{"formula": "Sr3LaPd4", "sg": "P4/mmm", "case": "neutral vacancy on the La sublattice, 32-atom cell, from the pure elements", "xc": "GGA-PBEsol", "remark": "doubtful", "E_f [eV]": 2.90}
{"formula": "Mg6Ga5N", "sg": "R-3c", "case": "neutral Ga vacancy (10-fold site), 24-atom cell, from the pure elements", "xc": "HSE", "remark": "doubtful: it includes the strain energy of another functional's geometry", "E_f [eV]": 0.44}
{"formula": "MgCd2Zn4S7", "sg": "Cm", "case": "neutral vacancy on the S sublattice (site 6 of 7), 28-atom cell, from the pure elements", "xc": "MACE-MPA-0 (machine-learned potential)", "E_f [eV]": 2.97}
{"formula": "SnGe11", "sg": "Pm", "case": "neutral O interstitial, 24-atom cell, Sn-rich", "xc": "optPBE-vdW", "remark": "doubtful: it includes the strain energy of another functional's geometry", "E_f [eV]": -1.52}
{"formula": "Y3In3TiS8", "sg": "R-3m", "case": "neutral H interstitial, 30-atom cell, from the pure elements", "xc": "GGA-PBEsol", "E_f [eV]": 0.85}
{"formula": "TaW3S7Se", "sg": "Pm", "case": "neutral Se-on-W antisite (next to 5 S and 1 Se), 24-atom cell, from the pure elements", "xc": "r²SCAN+SOC", "remark": "doubtful: it includes the strain energy of another functional's geometry", "E_f [eV]": 6.03}
{"formula": "NbAu2Zn3", "sg": "P4/mmm", "case": "neutral N interstitial defect, 24-atom cell, from the pure elements", "xc": "r²SCAN-L", "remark": "doubtful: it includes the strain energy of another functional's geometry", "E_f [eV]": -0.43}
{"formula": "Ga7As5Sb2", "sg": "Imm2", "case": "neutral vacancy on the As sublattice (site 1 of 3), 28-atom cell, from the pure elements", "xc": "HSE", "remark": "doubtful: it includes the strain energy of another functional's geometry", "E_f [eV]": 3.49}
{"formula": "Ti2RuAl3", "sg": "P6_3/mmc", "case": "neutral vacancy on the Al sublattice, 36-atom cell, from the pure elements", "xc": "rev-vdW-DF2", "remark": "doubtful: it includes the strain energy of another functional's geometry", "E_f [eV]": 2.14}
{"formula": "CuGa5Te8", "sg": "P-42m", "case": "neutral Ga vacancy (site 2 of 2), 28-atom cell, from the pure elements", "xc": "HSE", "remark": "doubtful: it includes the strain energy of another functional's geometry", "E_f [eV]": 3.09}
{"formula": "ordered Ag7Sn0.5Ge0.5", "sg": "Amm2", "case": "neutral O interstitial defect, 32-atom cell, from the pure elements", "xc": "MACE-MPA-0 (machine-learned potential)", "E_f [eV]": -0.91}
{"formula": "Sc3Cu4Sn2", "sg": "P31m", "case": "neutral vacancy on the Cu sublattice (6-fold site), 27-atom cell, from the pure elements", "xc": "OFR2", "remark": "doubtful: it includes the strain energy of another functional's geometry", "E_f [eV]": 1.48}
{"formula": "Sr8AuP5", "sg": "I-4", "case": "neutral Sr vacancy (site 2 of 2), 28-atom cell, from the pure elements", "xc": "optB88-vdW", "remark": "doubtful: it includes the strain energy of another functional's geometry", "E_f [eV]": 3.64}
{"formula": "Ga5AlNP5", "sg": "Pm", "case": "neutral Li interstitial defect, 24-atom cell, from the pure elements", "xc": "r²SCAN", "E_f [eV]": 0.18}
{"formula": "KRhTe2", "sg": "R-3m", "case": "neutral Te-on-Rh antisite, 28-atom cell, from the pure elements", "xc": "SevenNet-l3i5 (machine-learned potential)", "E_f [eV]": 0.96}
{"formula": "YGa3", "sg": "C2/m", "case": "neutral He interstitial defect, 36-atom cell, Y-rich", "xc": "GGA-PBEsol", "E_f [eV]": 2.65}
{"formula": "Ta3MoZn8", "sg": "P3m1", "case": "neutral Zn vacancy (site 2 of 4), 36-atom cell, from the pure elements", "xc": "r²SCAN", "E_f [eV]": 2.09}
{"formula": "TaMoC2", "sg": "P-6", "case": "neutral vacancy on the Ta sublattice (site 2 of 3), 36-atom cell, from the pure elements", "xc": "GGA-PBEsol", "E_f [eV]": 7.61}
{"formula": "Ca2BiO4", "sg": "Fd-3m", "case": "neutral vacancy on the Ca sublattice, 56-atom cell, from the pure elements", "xc": "HSE", "remark": "doubtful: it includes the strain energy of another functional's geometry", "E_f [eV]": 5.22}
{"formula": "KP2BiSe6", "sg": "P2_1", "case": "neutral vacancy on the Se sublattice (site 6 of 6), 40-atom cell, from the pure elements", "xc": "r²SCAN+rVV10", "E_f [eV]": 1.22}
{"formula": "MgGeP2O8", "sg": "C2/m", "case": "neutral H interstitial defect, 48-atom cell, from the pure elements", "xc": "PET-OMat-S (machine-learned potential)", "E_f [eV]": -0.13}
{"formula": "YRh3Sn2", "sg": "P6mm", "case": "neutral Rh vacancy, 36-atom cell, from the pure elements", "xc": "GGA-PBEsol", "E_f [eV]": 1.54}
{"formula": "IrCu2Al9", "sg": "P4/mmm", "case": "neutral vacancy on the Al sublattice (site 1 of 4), 48-atom cell, from the pure elements", "xc": "HSE", "remark": "doubtful: it includes the strain energy of another functional's geometry", "E_f [eV]": 0.37}
{"formula": "LaYGaAl", "sg": "F-43m", "case": "neutral Al vacancy, 32-atom cell, from the pure elements", "xc": "r²SCAN", "remark": "doubtful", "E_f [eV]": 1.00}
{"formula": "ordered Mg0.125Zn0.875S0.875Te0.125", "sg": "P1", "case": "neutral vacancy on the S sublattice (site 6 of 7), 32-atom cell, from the pure elements", "xc": "MACE-MPA-0 (machine-learned potential)", "E_f [eV]": 3.70}
{"formula": "TaVN", "sg": "P3m1", "case": "neutral N self-interstitial, 27-atom cell, from the pure elements", "xc": "optB88-vdW", "remark": "doubtful: it includes the strain energy of another functional's geometry", "E_f [eV]": -1.41}
{"formula": "WPt2Ni2", "sg": "C2/m", "case": "neutral vacancy on the Ni sublattice, 30-atom cell, from the pure elements", "xc": "HSE", "remark": "doubtful: it includes the strain energy of another functional's geometry", "E_f [eV]": 1.59}
{"formula": "KP2BiS6", "sg": "P2_1", "case": "neutral vacancy on the Bi sublattice, 40-atom cell, from the pure elements", "xc": "PET-OMat-S (machine-learned potential)", "E_f [eV]": 2.63}
{"formula": "ordered Cs0.5Rb0.5CdP", "sg": "P-3m1", "case": "neutral Cs-on-Rb antisite, 24-atom cell, from the pure elements", "xc": "PBEsol+D3", "remark": "doubtful: it includes the strain energy of another functional's geometry", "E_f [eV]": -0.13}
{"formula": "MgLa9Sn2", "sg": "P4/mmm", "case": "neutral Mg-on-Sn antisite, 24-atom cell, from the pure elements", "xc": "GGA-PBEsol", "E_f [eV]": 1.99}
{"formula": "Ru2IrCuAl4", "sg": "P4/mmm", "case": "neutral vacancy on the Ir sublattice, 32-atom cell, from the pure elements", "xc": "vdW-DF3-opt1", "remark": "doubtful: it includes the strain energy of another functional's geometry", "E_f [eV]": 2.01}
{"formula": "Al4TiGeO10", "sg": "Amm2", "case": "neutral Ti-on-Al antisite (site 2 of 2), 48-atom cell, from the pure elements", "xc": "r²SCAN", "E_f [eV]": 0.70}